Calculated properties

MgPb₂S₃ [P-3m1, #164], (11-20) surface, t_film = 12.0 Å / HISS (remark: doubtful: the cells may differ in a second way, such as a distortion that only some of them made, so their differences needn't come from the stated change) / calculated direct band gap: 2.542 eV
ScSe₂ [C2/m, #12], (001) surface, t_film = 10.4 Å / HSE06 hybrid DFT / calculated band gap E_g: 1.8 eV
BaCuBi [P-6m2] / DFT (PBEsol) (remark: without LO-TO splitting) / top zone-centre optical mode: 158 cm-1
Zr₃RhCo₂Ga₃, (10-10) film, thickness ≈ 12 Å, indices referred to the ordered cell, Fe substituted for the outermost Co / DFT (PBEsol) / work function: 4.0 eV
CdAt₂ [P-3m1, #164], sheet, thickness of 3 layers / HSE06+D3 / calculated direct band gap: 2.443 eV
Zr3SiGe2 [C2/c] / DFT-LDA (remark: doubtful: it includes the strain energy of another functional's geometry) / formation energy referenced to the Cmcm phases of ZrSi and ZrGe: 7.351 meV per atom
TiV₂ [Fd-3m, #227], substitutional W impurity at the Ti site, 1 out of 8 / MVS / average DOS within approximately ±0.4 eV of the Fermi level: 2.036 states/eV per atom
Ta₄CN [C2/m, #12], (010) surface, t_film = 7.7 Å / r2SCAN meta-GGA / average DOS within approximately ±0.2 eV of the Fermi level: 0.624 states/eV per atom
In3Al2Sb5 [Cm] / HSE06 hybrid DFT / calculated width of the largest electronic gap close to E_F: 0.990 eV / calculated occupied-unoccupied gap: 0.990 eV
ordered PdSnTe₃.₅Se₀.₅ [P1, #1] / DFT (PBEsol) / calculated density: 7.055 g cm⁻³ / average distance from each atom to its closest neighbor: 2.703 Å / unit-cell parameter a: 6.716 Å / b: 6.835 Å / c lattice constant: 7.313 Å / mean nearest-neighbour (NN) distance of selenium for a coordination number of 2: 2.606 Å
FeCoB₂ [P2₁/c, #14] / r2SCAN meta-GGA / magnetization M: 0.3 Bohr magnetons per atom
perovskite ZnGeO₃ [Pnma, #62], (001) surface, t_film = 10.0 Å / DFT-LDA / E_vac − E_VBM: 7.2 eV
Ba₄N₂HBr [R-3m, #166], neutral H monovacancy, vs. pure elements, 32 atoms/cell / HSE06 hybrid DFT / defect formation energy: 1.0 eV
ordered Mg₀.₂₅Cd₀.₇₅S [P3m1, #156] / mBEEF / calculated width of the largest electronic gap close to E_F: 2.291 eV / calculated occupied-unoccupied gap: 2.291 eV
Pt4Cu3Al3 [P1] / HSE06 hybrid DFT / average DOS within approximately ±0.4 eV of the Fermi level: 0.308 states/eV per atom
Ga4Al4N7P [Pm], Pb substituting for Al (site 1 of 4), 1 in 8 / SCAN+rVV10 (remark: doubtful: it includes the strain energy of another functional's geometry) / substitutional energy: 5.7 eV
In2S [P31m] / BEEF-vdW (remark: doubtful: it includes the strain energy of another functional's geometry) / E_f: -0.3 eV per atom
HfZrCoAs [P2₁/m, #11], (001) surface, t_film = 14.0 Å / HSE06 hybrid DFT / average DOS within approximately ±0.2 eV of the Fermi level: 0.463 states/eV per atom
Au₁₂CuIn₃ [P4/mmm, #123], substitutional Ga impurity at the In site (site 1 of 2), 1 out of 6 / r2SCAN meta-GGA / average DOS within approximately ±0.4 eV of the Fermi level: 0.311 states/eV per atom
BaZnAl₃, (100) film, approximately 13 Å thick, with Cd on the outermost Zn sites / DFT (PBEsol) / average distance from each atom to its closest neighbor: 2.814 Å / thickness t measured between outermost atomic centres: 11.59 Å / nearest-neighbor distance between a substituted site and the rest of the film: 2.693 Å
stannite Cu₂HgSiTe₄, substitutional Pb impurity at the Hg site, 1 out of 4 / r2SCAN+rVV10 / total spin magnetic moment of the cell: 0.000 μB / highest spin moment of any atom: 0.000 μB
MgLi2SiSe4 [I-42m] / DFT (PBEsol) / bulk modulus K: 38 GPa
ordered CdS₀.₂Se₀.₈ [Immm, #71], (100) surface, t_film = 7.9 Å / r2SCAN meta-GGA / γ_surf: 0.6 J m⁻²
Hf₂ZrSn₂S₁₀ [Cm, #8], sheet, 1L nanosheet / HSE06+D3(BJ) / calculated band gap E_g: 1.7 eV